{"compound": "Fe2Ni9Ir", "space_group": "P4/mmm", "method": "DFT-r2SCAN", "mean Bader charge on iron atoms [e]": 0.52, "mean Bader charge on nickel atoms [e]": -0.05, "mean Bader charge on iridium atoms [e]": -0.54}